Computed values

| compound | symmetry | system | functional | remark | Ga 2p core-level binding energy shift from the defect-free crystal [eV] | initial-state Ga 2p binding-energy shift with respect to the pristine crystal [eV] | ΔE$_B$(Ga 2p) due to final-state effects (vs. the pristine host) [eV] |
|---|---|---|---|---|---|---|---|
| GaInO$_4$Zn | P2/m, #10 | $\mathrm{Ta_{Ga}}$ defect, Ga and Zn ordered in rows, charge +2, atom: Ga with 4 O at 1.85 to 1.91 Å, 3.3 Å from the defect | r²SCAN ΔSCF | such values missed their lab check, which had only other elements | 0.95 | 0.96 | -0.01 |